Relaxed structures from a DFT study of interstitial C near the interface of amorphous HfO2 on amorphous InGaZn4O7

They can include metastable forms and reference structures, such as a clean host or a free molecule. Learned potentials proposed many of the starting structures, and made any amorphous part.

A periodic cell (CGa11Hf40In11O157Zn44, charge +2), relaxed in r2SCAN:
264
Lattice="11 0 0 0 11 0 0 0 26.5684" pbc="T T T"
O 4.376 8.502 0.099
O 2.918 6.349 0.629
O 10.898 7.071 0.565
O 9.709 9.47 0.845
In 1.512 2.434 0.941
O 6.711 8.944 0.979
Zn 0.208 10.697 1.058
Zn 7.319 7.095 1.155
O 6.178 5.518 1.323
Zn 5.865 1.741 1.472
O 1.204 4.41 1.49
Zn 2.873 8.3 1.457
O 5.112 10.939 1.529
O 1.851 9.87 1.62
In 7.983 10.454 1.625
O 10.872 1.504 2.011
Zn 4.426 5.956 1.989
Zn 10.169 7.894 2.211
O 7.803 1.402 2.305
Zn 3.304 10.979 2.251
O 2.644 1.795 2.556
O 5.371 3.232 2.557
Zn 5.519 9.109 2.617
O 8.904 4.08 2.679
Zn 6.929 4.317 2.708
Ga 9.311 2.316 2.773
O 8.422 7.23 2.793
O 4.221 7.741 2.867
Zn 1.459 5.131 3.228
O 3.442 5.376 3.613
O 0.121 6.486 3.649
O 7.06 9.93 3.611
Zn 0.98 1.807 3.765
In 3.752 3.191 3.789
O 10.267 9.143 3.909
In 9.051 5.678 4.125
O 4.052 10.501 4.054
Zn 5.83 0.232 4.42
O 9.985 1.839 4.509
O 1.725 3.499 4.455
Zn 8.234 8.686 4.517
O 7.099 4.851 4.62
Ga 3.609 6.993 4.634
O 2.205 8.323 4.592
Zn 10.178 10.901 4.738
Ga 0.418 7.93 4.772
O 5.069 2.041 5.044
O 1.296 0.256 5.117
Ga 2.765 9.989 5.2
Zn 6.417 3.334 5.51
O 8.29 7.162 5.686
O 5.076 7.362 5.689
Zn 1.071 4.671 5.932
O 10.073 4.934 5.861
Zn 9.598 3.04 6.115
Zn 6.543 6.119 6.093
O 8.925 10.339 6.11
O 2.422 6.074 6.253
O 6.048 10.822 6.406
O 0.111 7.91 6.58
Ga 1.208 1.325 6.663
O 7.81 2.386 6.736
Zn 5.405 8.952 6.738
Zn 4.713 1.277 6.783
Ga 7.737 0.469 6.948
O 0.491 2.975 6.934
O 5.391 4.49 6.893
O 3.334 9.453 6.906
In 9.496 6.546 7.33
O 2.887 1.103 7.395
Zn 10.242 9.539 7.397
Zn 3.74 5.277 7.481
Zn 2.019 7.65 7.551
O 0.108 0.292 7.727
O 7.68 5.489 7.995
O 6.4 8.319 8.34
In 6.623 3.635 8.438
O 5.271 2.002 8.512
Ga 2.701 10.445 8.469
Zn 0.677 3.869 8.727
O 10.759 5.579 8.723
O 7.76 0.24 8.76
O 3.526 6.893 8.839
O 9.446 8.374 8.793
O 1.48 9.086 8.83
O 2.643 4.141 8.874
Zn 3.362 2.358 9.201
Zn 4.679 8.352 9.42
Ga 0.269 0.917 9.462
Zn 5.829 0.51 9.588
In 6.777 6.454 9.602
O 4.249 10.249 9.579
O 2.082 0.782 9.827
O 10.68 2.589 9.806
In 7.765 9.318 9.839
O 5.389 4.892 10.06
In 10.998 8.95 10.334
O 7.4 3.092 10.42
In 3.327 5.513 10.438
Ga 10.329 5.927 10.448
Zn 8.327 1.332 10.45
O 10.149 10.888 10.451
O 6.084 8.001 10.843
O 8.479 6.143 10.879
O 4.093 2.128 11.049
O 0.564 7.113 11.121
O 6.958 10.966 11.099
Zn 5.607 3.353 11.391
In 3.41 0.003 11.487
Zn 8.451 4.274 11.595
O 9.009 8.86 11.571
O 10.449 4.558 11.699
Zn 10.733 2.631 11.761
O 1.654 9.787 11.862
O 2.304 4.604 12.045
O 3.754 6.894 12.127
Zn 2.093 7.943 12.201
Zn 9.434 10.609 12.325
O 9.089 1.569 12.356
Zn 2.709 2.683 12.354
Zn 8.418 7.338 12.592
Ga 5.224 7.968 12.551
O 4.788 9.775 12.581
O 1.003 1.817 12.932
Zn 6.462 10.808 12.955
Zn 0.506 5.493 13.088
O 5.177 4.038 13.222
O 3.71 0.969 13.434
O 6.626 7.091 13.417
O 8.214 4.128 13.51
Zn 3.492 5.127 13.548
Zn 1.107 10.858 13.522
O 6.527 1.641 13.774
O 1.405 7.127 13.827
Ga 8.259 2.304 13.897
Zn 6.574 5.16 13.913
O 9.599 6.59 13.996
O 10.288 9.98 13.996
O 7.29 9.652 14.317
O 2.89 3.208 14.404
Zn 10.744 8.081 14.379
Zn 4.119 10.287 14.518
Hf 4.774 2.282 14.629
O 10.915 4.266 14.586
O 4.602 8.236 14.677
O 2.239 9.647 14.685
Hf 1.066 2.67 14.937
O 9.387 1.614 15.227
O 3.102 5.719 15.372
Hf 2.732 7.677 15.365
O 1.131 0.8 15.505
Hf 9.286 5.118 15.467
Hf 6.608 7.96 15.52
Hf 8.845 10.374 15.468
O 7.331 6.025 15.605
O 4.678 0.727 16.011
O 7.795 3.715 16.009
O 4.971 3.765 16.103
O 0.712 8.176 16.212
O 8.564 8.479 16.208
O 7.433 0.528 16.372
Hf 1.405 10.164 16.548
O 1.64 3.363 16.795
O 5.335 6.737 16.909
O 3.08 8.92 16.984
O 10.305 10.177 16.983
Hf 3.284 4.613 17.07
O 9.787 6.209 17.118
O 5.948 9.183 17.077
Hf 8.493 2.154 17.166
Hf 6.449 4.918 17.228
O 9.935 3.77 17.397
Hf 5.798 0.148 17.597
Hf 10.187 8.051 17.617
O 2.881 6.374 18.102
O 1.416 0.886 18.227
Hf 4.476 8.048 18.184
O 9.918 1.613 18.445
Hf 0.519 3 18.546
O 7.426 3.431 18.467
O 4.856 4.552 18.458
O 7.552 6.148 18.626
O 1.206 9.793 18.701
C 0.703 0.017 18.84
O 7.531 0.693 18.779
O 4.62 10.067 18.944
O 8.913 8.873 19.002
O 2.427 3.909 19.062
Hf 9.069 4.93 19.071
O 5.139 1.683 19.169
O 0.477 7.477 19.378
O 0.1 4.824 19.466
Hf 9.472 10.877 19.512
Hf 1.821 5.904 19.841
O 5.655 7.588 19.815
Hf 4.242 3.459 20.019
Hf 7.682 7.787 20.248
Hf 7.173 2.11 20.32
O 8.759 3.622 20.536
O 2.913 7.722 20.489
Hf 4.356 0.154 20.57
O 0.407 2.335 20.612
Hf 1.249 8.933 20.708
O 2.385 10.691 20.744
O 8.972 6.373 20.827
O 8.835 1.075 20.947
O 5.934 3.58 21.11
O 3.496 5.139 21.107
O 10.784 10.33 21.064
O 3.413 1.973 21.166
O 8.243 9.561 21.325
O 6.17 0.618 21.392
Hf 4.677 7.439 21.651
Hf 1.61 1.23 21.798
O 4.701 9.539 21.843
Hf 9.743 2.593 21.961
O 1.222 5.912 22.134
O 10.904 8.012 22.145
O 6.681 7.991 22.161
O 5.679 5.904 22.619
O 7.746 2.547 22.717
Hf 9.89 6.177 22.663
Hf 6.556 10.074 22.672
Hf 9.796 9.822 22.796
O 1.803 9.43 22.904
O 10.871 1.105 23.001
O 1.633 3.174 22.991
Hf 2.809 4.704 23.007
Hf 6.397 4.108 23.06
O 10.207 4.2 23.053
O 3.504 7.148 23.32
O 8.092 5.473 23.508
Hf 1.465 7.539 23.527
O 4.477 3.519 23.636
O 8.242 10.827 23.644
O 2.404 0.939 23.719
O 8.881 8.03 23.66
Hf 6.981 7.111 24.116
O 5.707 0.659 24.189
O 6.046 8.94 24.48
Hf 0.551 2.348 24.635
O 10.875 6.639 24.577
O 10.795 9.563 24.631
Hf 7.642 1.456 24.736
O 2.306 5.622 24.776
Hf 1.856 10.322 24.839
Hf 4.044 1.851 24.859
O 9.506 2.094 24.94
Zn 9.109 4.112 24.864
O 7.157 3.539 25.029
O 5.549 6.037 25.231
O 2.123 8.334 25.306
Hf 3.833 7.042 25.475
O 2.369 2.826 25.672
O 10.936 4.031 25.713
Hf 9.819 8.086 25.687
O 3.635 10.938 25.706
O 8.099 7.11 25.911
O 0.819 0.742 25.993
Hf 5.502 10.112 26.131
O 7.25 0.325 26.349
Zn 5.905 4.346 26.335
O 5.111 2.531 26.378
Hf 1.021 5.573 26.428

A periodic cell (CGa11Hf40In11O157Zn44, charge +2), relaxed in r2SCAN:
264
Lattice="11 0 0 0 11 0 0 0 26.5684" pbc="T T T"
O 4.381 8.579 0.148
O 10.958 7.078 0.567
O 2.961 6.434 0.655
O 6.758 8.899 0.934
O 9.713 9.451 0.895
In 1.441 2.464 0.953
Zn 7.357 7.056 1.144
Zn 0.14 10.749 1.083
O 6.165 5.528 1.315
O 1.888 9.959 1.339
Zn 5.912 1.738 1.47
O 1.296 4.444 1.53
Zn 2.859 8.335 1.469
O 5.182 10.935 1.541
In 7.977 10.421 1.651
Zn 4.413 5.963 1.985
O 10.826 1.512 2.057
Zn 3.327 0.011 2.16
Zn 10.177 7.863 2.214
O 7.784 1.379 2.323
O 5.299 3.251 2.444
O 2.607 1.785 2.544
Zn 5.532 9.063 2.544
O 8.862 4.067 2.672
Zn 6.879 4.308 2.697
Ga 9.27 2.31 2.82
O 8.428 7.212 2.789
O 4.203 7.754 2.875
Zn 1.464 5.144 3.281
O 3.451 5.372 3.623
O 7.036 9.89 3.6
O 0.101 6.476 3.656
Zn 0.965 1.804 3.776
In 3.73 3.179 3.75
O 10.259 9.141 3.908
O 3.984 10.527 4.005
In 9.024 5.66 4.123
Zn 5.782 0.196 4.371
O 9.95 1.836 4.542
O 1.716 3.488 4.469
Zn 8.224 8.676 4.522
O 7.06 4.843 4.596
Ga 3.593 6.997 4.627
O 2.176 8.324 4.552
Zn 10.156 10.896 4.748
Ga 0.396 7.921 4.777
O 5.057 2.035 4.99
O 1.257 0.25 5.111
Ga 2.732 9.99 5.174
Zn 6.392 3.326 5.497
O 8.273 7.145 5.673
O 5.051 7.352 5.689
Zn 1.047 4.656 5.944
O 10.049 4.922 5.857
Zn 9.568 3.036 6.137
Zn 6.52 6.111 6.085
O 8.887 10.321 6.1
O 2.387 6.073 6.238
O 6.009 10.82 6.365
O 0.092 7.903 6.581
Ga 1.179 1.32 6.658
Zn 4.679 1.282 6.739
O 7.774 2.378 6.727
Zn 5.375 8.956 6.708
Ga 7.695 0.46 6.924
O 0.46 2.966 6.943
O 5.357 4.472 6.863
O 3.29 9.444 6.88
In 9.476 6.535 7.324
O 2.862 1.093 7.376
Zn 10.213 9.533 7.39
Zn 3.715 5.271 7.455
Zn 1.99 7.642 7.546
O 0.079 0.282 7.715
O 7.651 5.471 7.95
O 6.374 8.309 8.294
In 6.584 3.62 8.412
O 5.237 1.985 8.481
Ga 2.671 10.428 8.458
O 7.72 0.238 8.737
Zn 0.658 3.855 8.737
O 10.717 5.552 8.726
O 2.622 4.122 8.848
O 3.493 6.879 8.812
O 9.409 8.351 8.761
O 1.448 9.069 8.837
Zn 3.33 2.334 9.176
Zn 4.653 8.338 9.369
Ga 0.247 0.896 9.456
Zn 5.781 0.501 9.575
In 6.76 6.429 9.561
O 4.22 10.23 9.556
O 2.06 0.756 9.814
O 10.702 2.572 9.835
In 7.72 9.315 9.788
O 5.355 4.879 9.995
In 10.942 8.912 10.325
Zn 8.274 1.339 10.431
O 7.372 3.098 10.392
In 3.299 5.491 10.408
O 10.117 10.857 10.412
Ga 10.28 5.882 10.453
O 6.076 7.98 10.782
O 8.429 6.107 10.87
O 4.062 2.107 11.028
O 0.515 7.081 11.122
O 6.916 10.967 11.083
Zn 5.584 3.351 11.345
O 8.936 8.845 11.509
In 3.372 10.991 11.493
Zn 8.407 4.249 11.629
O 10.405 4.53 11.721
Zn 10.745 2.608 11.793
O 1.632 9.77 11.878
O 2.248 4.629 12.024
O 3.732 6.874 12.073
Zn 2.094 7.928 12.149
Zn 9.343 10.612 12.248
O 9.071 1.595 12.313
Zn 2.719 2.711 12.325
Ga 5.192 7.96 12.448
O 4.716 9.719 12.525
Zn 8.32 7.351 12.55
Zn 6.341 10.803 12.931
O 1.018 1.732 12.981
O 5.144 4.054 13.122
Zn 0.482 5.577 13.05
O 6.509 7.085 13.409
O 3.759 0.915 13.452
O 8.161 4.119 13.549
Zn 3.465 5.186 13.543
Zn 1.054 10.76 13.531
O 6.526 1.643 13.739
O 1.383 7.25 13.809
Ga 8.255 2.295 13.888
O 9.582 6.649 13.883
O 10.217 10.008 13.881
Zn 6.476 5.119 13.957
O 2.949 3.221 14.269
O 7.186 9.636 14.257
Zn 10.702 8.15 14.399
Hf 4.803 2.303 14.608
O 10.928 4.293 14.563
Zn 4.028 10.343 14.651
O 4.463 8.391 14.822
Hf 1.094 2.725 14.864
O 2.067 9.963 15.006
O 9.354 1.57 15.183
O 3.171 5.907 15.343
Hf 9.278 5.223 15.366
Hf 8.761 10.397 15.356
Hf 2.555 7.837 15.458
Hf 6.52 7.938 15.47
O 7.301 5.972 15.553
O 5.144 3.864 15.962
O 4.725 0.827 16.054
O 0.854 1.24 16.116
O 8.469 8.417 16.105
O 8.099 3.735 16.217
O 0.63 8.049 16.228
O 7.478 0.569 16.424
O 1.882 3.59 16.557
O 10.201 10.105 16.69
Hf 3.496 4.743 16.993
O 5.448 6.67 16.979
O 5.908 9.208 16.983
Hf 1.282 10.394 17.015
O 9.784 6.098 17.073
O 2.901 8.915 17.241
Hf 8.773 2.04 17.289
Hf 6.626 4.872 17.302
Hf 10.043 8.064 17.478
Hf 5.858 0.165 17.591
O 10.217 3.536 17.862
Hf 1.056 2.413 18.061
O 3.064 6.372 18.162
Hf 4.534 8.062 18.16
O 2.073 0.734 18.288
O 10.258 1.124 18.419
O 5.005 4.356 18.437
O 7.639 3.275 18.592
O 0.274 9.5 18.736
O 7.671 0.619 18.829
O 7.658 5.936 18.772
O 2.513 3.889 18.872
O 8.708 8.755 18.938
O 4.795 9.989 18.964
O 5.221 1.593 19.192
Hf 9.182 4.682 19.271
O 0.489 7.043 19.409
Hf 9.44 10.659 19.589
Hf 1.996 5.804 19.818
O 5.681 7.535 19.82
Hf 4.211 3.292 19.976
C 0.523 3.102 20.171
O 0.222 4.395 20.324
Hf 7.731 7.642 20.293
Hf 7.214 2.043 20.373
Hf 1.082 8.771 20.419
Hf 4.375 0.056 20.535
O 2.872 7.618 20.524
O 2.459 10.3 20.642
O 9.151 6.296 20.806
O 8.714 3.57 20.873
O 8.935 1.057 20.975
O 3.254 1.738 21.092
O 5.885 3.512 21.085
O 3.455 4.929 21.079
O 10.944 10.442 21.105
O 0.356 2.357 21.182
O 8.418 9.506 21.335
O 6.222 0.491 21.357
Hf 4.687 7.551 21.646
Hf 1.622 0.648 21.907
O 4.742 9.553 21.934
O 10.901 8.074 22.128
O 6.748 7.975 22.159
O 1.309 5.974 22.268
Hf 9.454 2.304 22.47
Hf 10.192 5.909 22.516
O 5.539 5.92 22.564
Hf 6.67 10.054 22.719
O 7.461 2.425 22.794
Hf 9.886 9.916 22.914
Hf 6.441 4.21 22.968
Hf 3.014 4.855 23.077
O 1.722 9.728 23.058
O 10.939 0.95 23.175
O 1.859 3.36 23.215
O 10.343 4.02 23.185
O 8.184 5.59 23.311
O 3.475 7.253 23.308
Hf 1.454 7.719 23.523
O 8.298 0.068 23.554
O 4.628 3.554 23.698
O 2.429 1 23.807
O 8.722 8.43 23.919
O 5.73 0.55 24.21
Hf 7.09 7.129 24.153
O 10.836 6.7 24.471
O 5.974 8.874 24.488
Hf 0.676 2.489 24.572
O 9.425 2.199 24.689
Hf 7.46 1.583 24.848
O 10.848 9.572 24.763
Hf 4.063 1.903 24.852
O 2.389 5.708 24.861
O 7.295 3.755 24.988
Zn 9.195 4.24 24.974
Hf 1.864 10.42 25.069
O 5.567 6.091 25.205
O 2.157 8.402 25.316
Hf 3.882 7.153 25.46
Hf 9.812 8.096 25.71
O 3.689 0.041 25.792
O 2.517 2.849 25.785
O 0.005 4.022 25.811
O 8.188 6.905 25.921
O 0.773 0.899 26.054
Hf 5.545 10.128 26.102
O 5.519 2.415 26.191
O 7.349 0.245 26.332
Zn 5.996 4.418 26.285
Hf 1.118 5.609 26.479

A periodic cell (CGa11Hf40In11O157Zn44, charge +2), relaxed in r2SCAN:
264
Lattice="11 0 0 0 11 0 0 0 26.5684" pbc="T T T"
O 4.402 8.695 0.142
O 0.027 7.237 0.522
O 2.965 6.591 0.664
O 9.739 9.564 0.795
In 1.398 2.616 0.916
O 6.812 8.996 0.899
Zn 7.393 7.132 1.086
O 1.926 10.081 1.151
Zn 0.067 10.889 1.203
O 6.187 5.606 1.305
Zn 5.922 1.851 1.412
O 1.322 4.582 1.499
Zn 2.928 8.441 1.497
O 5.239 0.016 1.561
In 7.998 10.544 1.61
Zn 4.432 6.058 1.969
Zn 3.384 0.16 2.125
O 10.833 1.631 2.117
Zn 10.163 7.931 2.15
O 7.788 1.474 2.338
O 2.595 1.893 2.491
O 5.356 3.31 2.515
Zn 5.591 9.138 2.51
O 8.88 4.167 2.689
Zn 6.898 4.415 2.705
O 8.435 7.296 2.77
Ga 9.257 2.408 2.857
O 4.252 7.851 2.887
Zn 1.476 5.245 3.263
O 3.462 5.466 3.609
O 0.093 6.554 3.64
O 7.061 9.978 3.583
In 3.735 3.259 3.737
Zn 0.979 1.898 3.785
O 10.282 9.24 3.857
O 3.953 10.623 3.973
In 9.028 5.752 4.133
Zn 5.771 0.259 4.351
O 1.724 3.583 4.452
O 2.182 8.39 4.526
Zn 8.222 8.747 4.505
O 9.933 1.916 4.574
O 7.072 4.909 4.628
Ga 3.616 7.075 4.624
Ga 0.391 8.002 4.75
Zn 10.139 10.977 4.743
O 5.031 2.089 5.004
O 1.257 0.326 5.099
Ga 2.731 10.06 5.16
Zn 6.367 3.384 5.489
O 8.272 7.222 5.674
O 5.054 7.408 5.715
Zn 1.038 4.721 5.941
O 10.043 4.99 5.869
Zn 6.517 6.16 6.114
O 8.873 10.38 6.087
Zn 9.547 3.107 6.154
O 2.385 6.125 6.258
O 5.997 10.867 6.356
O 0.08 7.958 6.552
Zn 4.664 1.332 6.744
Ga 1.169 1.371 6.661
O 7.755 2.433 6.747
Zn 5.37 9.009 6.744
Ga 7.678 0.511 6.925
O 0.459 3.022 6.937
O 5.335 4.507 6.885
O 3.295 9.506 6.861
In 9.46 6.585 7.334
O 2.846 1.139 7.396
Zn 10.194 9.575 7.363
Zn 3.699 5.306 7.487
Zn 1.983 7.668 7.541
O 0.066 0.32 7.7
O 7.613 5.531 7.968
O 6.343 8.343 8.349
In 6.571 3.649 8.421
Ga 2.666 10.46 8.447
O 5.222 2.013 8.493
O 7.699 0.263 8.737
Zn 0.632 3.881 8.741
O 10.665 5.56 8.745
O 9.401 8.389 8.74
O 1.45 9.095 8.806
O 2.596 4.141 8.888
O 3.476 6.885 8.856
Zn 3.311 2.351 9.206
Ga 0.226 0.911 9.447
Zn 4.626 8.339 9.437
Zn 5.747 0.529 9.591
In 6.724 6.441 9.615
O 4.197 10.237 9.572
O 2.032 0.758 9.826
O 10.668 2.583 9.829
In 7.705 9.331 9.784
O 5.336 4.872 10.048
In 10.949 8.919 10.289
Zn 8.256 1.341 10.421
O 7.357 3.101 10.413
O 10.098 10.852 10.388
In 3.278 5.481 10.454
Ga 10.268 5.891 10.485
O 8.415 6.091 10.891
O 6.022 7.965 10.861
O 4.06 2.069 11.037
O 0.529 7.093 11.067
O 6.89 10.961 11.08
Zn 5.557 3.32 11.363
O 8.915 8.831 11.498
In 3.333 10.947 11.493
Zn 8.398 4.241 11.647
O 10.402 4.522 11.744
Zn 10.746 2.592 11.782
O 1.579 9.749 11.892
O 2.276 4.52 12.087
O 3.68 6.831 12.125
Zn 2.033 7.9 12.181
Zn 9.377 10.592 12.229
O 9.063 1.564 12.303
Zn 2.722 2.599 12.415
Zn 8.263 7.353 12.545
Ga 5.144 7.898 12.566
O 4.679 9.694 12.592
Zn 6.35 10.746 12.916
O 0.978 1.78 13.009
Zn 0.575 5.338 13.09
O 5.125 3.947 13.194
O 3.69 0.913 13.438
O 6.518 6.976 13.429
O 8.171 4.072 13.578
Zn 3.471 5.044 13.605
Zn 1.025 10.808 13.593
O 6.532 1.567 13.789
O 1.341 7.025 13.778
Ga 8.258 2.242 13.874
O 9.484 6.615 13.907
O 10.179 9.933 13.873
Zn 6.472 5.047 13.971
Zn 10.702 8.062 14.248
O 7.092 9.537 14.272
O 2.905 3.136 14.462
Zn 4.051 10.218 14.566
Hf 4.79 2.192 14.673
O 10.926 4.213 14.697
O 4.484 8.126 14.699
O 2.163 9.611 14.776
Hf 1.095 2.597 15.024
O 9.314 1.497 15.198
Hf 8.664 10.307 15.316
Hf 9.259 5.212 15.362
O 3.078 5.644 15.442
Hf 2.602 7.592 15.369
Hf 6.446 7.789 15.544
O 0.988 0.741 15.615
O 7.229 5.848 15.636
O 4.737 0.627 15.998
O 5.078 3.698 16.078
O 0.58 8.015 16.104
O 8.396 8.33 16.112
O 8.177 3.704 16.244
O 7.453 0.463 16.473
Hf 1.197 10.032 16.631
O 10.121 10.012 16.635
O 1.801 3.159 16.911
O 5.335 6.545 17.049
O 5.801 9.078 17.015
Hf 3.367 4.526 17.126
O 9.814 6.04 17.141
O 2.867 8.586 17.12
Hf 8.673 1.998 17.236
Hf 6.572 4.699 17.388
Hf 9.988 8.048 17.438
Hf 5.799 0.024 17.636
O 2.551 0.115 17.808
O 10.154 3.574 18.138
Hf 4.401 7.88 18.248
O 10.255 1.077 18.265
O 2.936 6.134 18.291
O 7.241 2.907 18.362
O 4.855 4.227 18.538
O 0.316 9.429 18.592
Hf 0.775 2.525 18.676
O 7.644 5.831 18.737
O 7.561 0.394 18.898
C 2.093 0.571 18.876
O 8.724 8.704 18.913
O 4.758 9.854 19.051
O 5.067 1.491 19.241
Hf 9.482 5.159 19.247
O 2.304 3.812 19.3
O 0.338 6.958 19.431
Hf 9.396 10.64 19.514
O 5.663 7.408 19.859
O 2.274 10.777 19.955
Hf 1.891 5.73 20.079
Hf 4.179 3.241 20.156
Hf 7.224 2.037 20.295
Hf 7.651 7.748 20.325
Hf 1.051 8.755 20.346
O 8.605 3.705 20.439
O 2.867 7.683 20.407
Hf 4.47 0.004 20.633
O 0.607 2.098 20.646
O 10.946 4.723 20.742
O 8.997 1.165 20.805
O 8.974 6.453 20.939
O 10.892 10.422 20.98
O 5.896 3.419 21.141
O 3.599 5.066 21.195
O 3.385 1.623 21.347
O 8.366 9.575 21.265
O 6.244 0.527 21.412
Hf 9.951 2.787 21.652
Hf 4.722 7.423 21.683
Hf 1.566 0.73 21.929
O 4.722 9.492 21.938
O 10.872 8.064 22.027
O 6.727 8.052 22.19
O 1.907 9.634 22.242
O 1.441 6.086 22.3
Hf 10.278 5.957 22.458
O 5.789 5.938 22.644
O 7.902 2.587 22.688
Hf 9.845 9.972 22.765
Hf 6.61 10.09 22.8
O 10.827 1.173 22.965
Hf 6.583 4.135 22.973
O 1.863 3.248 23.09
O 10.382 3.997 23.237
Hf 2.988 4.788 23.168
O 3.537 7.269 23.328
O 8.343 5.574 23.431
Hf 1.53 7.961 23.377
O 8.298 10.99 23.57
O 4.666 3.587 23.653
O 8.813 8.445 23.832
O 2.243 0.8 23.93
Hf 7.156 7.127 24.123
O 5.738 0.606 24.211
O 0.011 6.798 24.447
Hf 0.558 2.463 24.547
O 6.05 8.919 24.532
O 0.105 9.594 24.452
Hf 7.748 1.596 24.695
Hf 4.053 1.97 24.832
Zn 9.2 4.226 24.913
O 7.235 3.681 24.961
O 2.57 5.643 24.954
O 9.545 2.163 25.11
O 2.286 8.534 25.17
O 5.652 6.199 25.263
Hf 3.942 7.224 25.459
Hf 1.941 10.504 25.513
Hf 9.92 8.182 25.588
O 2.412 2.837 25.671
O 0.046 4.133 25.781
O 3.773 0.19 25.902
O 8.299 7.034 25.901
Hf 5.616 10.232 26.091
O 0.692 0.963 26.175
O 7.322 0.44 26.332
O 5.2 2.634 26.298
Zn 5.939 4.464 26.262
Hf 1.136 5.715 26.414
